Computed values

When a (110)-oriented Ta2OsSi surface (P42/n, tetragonal) is calculated with GGA-PBEsol, the work function is 4.2 eV.
When the (101) surface of Mn3Cu2 (I4/mmm) is calculated with r²SCAN, the work function is 4.0 eV.
When the (60-1) surface of Zn2SnSb2 (C2/m) is calculated with r2SCAN+rVV10, the work function is 4.7 eV.
When a (010)-oriented Sn2Ge surface (C2/m, monoclinic) is calculated with r²SCAN, the work function is 4.5 eV.
When the (11-20) surface of ScTiFe3Si (P63mc) is calculated with r²SCAN, the work function is 3.9 eV.
We ran r²SCAN on a (114)-oriented CrRu4Ga2Al surface (I4/mmm, tetragonal) and found that its work function is 4.7 eV.
When the (210) surface of ScCo2Ge (Fm-3m) is calculated with r²SCAN, the work function is 3.8 eV.
When the (10-10) surface of YNi2 (P63/mmc) (no spin) is calculated with r²SCAN, the work function is 3.1 eV.
When a (120)-oriented CaLa3NiPd11 surface (Fmm2, orthorhombic) (no spin) is calculated with r²SCAN, the work function is 3.6 eV.
When a (100)-oriented YMnAl4 surface (F-43m, cubic) is calculated with r²SCAN, the work function is 4.2 eV.
We ran r²SCAN on a (100)-oriented TaNb4Fe4As4 surface (I4/m, tetragonal) and found that its work function is 4.2 eV.
We ran r²SCAN on a (100)-oriented CrGa surface (Pnma, orthorhombic) and found that its work function is 4.4 eV.